Formula; Symmetry; Case; Theory; Remark; Result
LaHBrI; R3m; under 1.5 GPa; r2SCAN0; -; computed smallest direct gap 5.396 eV
Si₂SnGe; Cc; +2% [001] uniaxial strain; GGA-PBEsol; -; lowest optical phonon at the zone centre (negative if imaginary) 70.21 cm⁻¹
Nb₄VCrC₂N₄; Cm; +3% isotropic strain within the (100) plane; PET-OMAD-S (machine-learned potential); without LO-TO splitting; highest zone-center phonon 609 cm⁻¹
TaFeCoSi; F-43m; -; HSE; -; "density of states within about 0.2 eV of the Fermi level 0.093 states/eV per atom; spin polarisation near the Fermi level 99.50 %; shear modulus (Hill average) 108.6 GPa; Young's modulus (Hill average) 282.3 GPa; elastic constant C11 341.6 GPa; elastic constant C12 181.6 GPa"
CsRbI₂; P4/mmm; -; PET-MAD-S 1.6+D3(BJ) (machine-learned potential); -; lowest optical phonon at the zone centre (negative if imaginary) 44.34 cm⁻¹
ScNiCuAl; F4̄3m; -; mBEEF; -; volume 14.1 Å³ per atom
MgCd2ZnO4; R3m; -; MACE-MPA-0 (machine-learned potential); -; formation energy -1.61 eV per atom
Zr3CuZn2; P4/mmm; on the lattice of Ti3CuZn2; GGA-PBEsol; without LO-TO splitting; highest zone-center phonon 276 cm⁻¹
Sc₃GeTe₂; Immm; at the lattice parameters of Sc₃SiTe₂; WC; -; density of states within about 0.2 eV of the Fermi level 0.419 states/eV per atom
CsRbK₂Au₂Sb₂; Pm; -; N12-SX; doubtful: it includes the strain energy of another functional's geometry; energy of mixing from RbKAuSb and CsKAuSb in the Ama2 structure -0.113 meV/atom
Sr₂As₂O₂Te₃; C2/m; -; HSE; -; computed band gap 0.77 eV
Nb₅Mo; Cmmm; -3.6% strain along [010], no Poisson relaxation; GGA-PBEsol; without LO-TO splitting; highest zone-center phonon 257 cm⁻¹
BaVF₆; R3̄m; -; r²SCAN; doubtful; lowest optical phonon at the zone centre (negative if imaginary) -724.9 cm⁻¹
Mg₃Rh₂Ni; Cmmm; -; PET-OMat-S (machine-learned potential); -; bulk modulus 106 GPa
Sn₇C; Pmm2; -0.75% [001] uniaxial strain; HSE; -; computed band gap 0.00 eV
CaSnN₂; I4̄2d; -; GGA-PBEsol; -; electron effective mass 0.24 electron masses
MoAlSi; Fdd2; -; PET-OMAD-S (machine-learned potential); -; volume 14.0 Å³ per atom
Li₂NaInCl₆; R3; -; r²SCAN; -; "lowest optical phonon at the zone centre (negative if imaginary) 88.66 cm⁻¹; mean electronic relative permittivity 2.887; long-wavelength refractive index (mean over directions) 1.699; birefringence (extraordinary less ordinary index) -0.007"
Mn3CoSn8; P422; -; MACE-MPA-0 (machine-learned potential); -; "shear modulus (Hill average) 37.89 GPa; Young's modulus (Hill average) 94.17 GPa; elastic constant C11 117.0 GPa; elastic constant C12 29.51 GPa; elastic constant C13 36.68 GPa; elastic constant C33 108.8 GPa"
Y4Co4InGa; C2/m; -; r²SCAN; -; formation energy -0.30 eV per atom
In₂AlPSb₂; Cm; -; LDA; -; bulk modulus 57 GPa
Ga₂Te₂BrI; Cm; -; PET-OMat-S+D3(BJ) (machine-learned potential); -; bulk modulus 14 GPa
CdMg₂SO₂; Cm; -; r²SCAN; doubtful; static dielectric constant 8.8
Zr2Pd3Si; R-3m; -; HSE; doubtful: it includes the strain energy of another functional's geometry; formation energy -0.73 eV per atom